When Sr₃SbBO₃ (P6₃/mmc) is calculated with G₀W₀@r2SCAN, the calculated G0W0 band gap is 3.69 eV.
When Fe on the Si site in CdI2-type SiS₂ is calculated with the study of a defect (r2SCAN+rVV10, against HSE06's band edges), the mid-gap defect formation energy in the most favourable chemical-potential limit is 0.48 eV.